Simulation summary

compound  symmetry  method  result
PbZnSe2  R-3m, No. 166  MACE-MPA-0 (machine-learned potential)  shear modulus (VRH average) 12.89 GPa; VRH-averaged elastic modulus E 35.97 GPa; c11 70.24 GPa; c12 55.07 GPa; c13 43.70 GPa; c33 92.00 GPa
Ta3Nb4WC4  P3m1, No. 156  MACE-MPA-0 (machine-learned potential)  shear modulus (VRH average) 111.7 GPa; VRH-averaged elastic modulus E 295.2 GPa; c11 459.4 GPa; c12 179.0 GPa; c13 179.0 GPa; c33 483.1 GPa
LaGaSc2O6  R3, No. 146  MACE-MPA-0+D3(BJ) (machine-learned potential)  shear modulus (VRH average) 66.63 GPa; VRH-averaged elastic modulus E 175.0 GPa; c11 280.2 GPa; c12 139.1 GPa; c13 95.10 GPa; c33 213.9 GPa
RhCuAl2  Fm-3m, No. 225  MACE-MPA-0 (machine-learned potential)  shear modulus (VRH average) 46.48 GPa; VRH-averaged elastic modulus E 127.5 GPa; c11 186.4 GPa; c12 155.6 GPa; c44 93.25 GPa; Hill-averaged Poisson ratio 0.372
PbSiGe2  R3m  PET-OMat-S (machine-learned potential)  shear modulus (VRH average) 23.12 GPa; VRH-averaged elastic modulus E 59.44 GPa; c11 76.92 GPa; c12 30.50 GPa; c13 29.02 GPa; c33 84.81 GPa
GdAg3B  Pm-3m, No. 221  MACE-MPA-0 (machine-learned potential)  shear modulus (VRH average) 23.31 GPa; VRH-averaged elastic modulus E 63.43 GPa; c11 135.4 GPa; c12 45.81 GPa; c44 14.58 GPa; Hill-averaged Poisson ratio 0.360
Be2InN2Cl  P-6m2  SevenNet-l3i5+D3(BJ) (machine-learned potential)  shear modulus (VRH average) 75.07 GPa; VRH-averaged elastic modulus E 199.1 GPa; c11 346.9 GPa; c12 139.2 GPa; c13 77.83 GPa; c33 436.2 GPa
Mg4CuO5  I4/m, No. 87  MACE-MPA-0 (machine-learned potential)  shear modulus (VRH average) 80.06 GPa; VRH-averaged elastic modulus E 205.1 GPa; c11 241.7 GPa; c12 113.6 GPa; c13 111.3 GPa; c33 248.2 GPa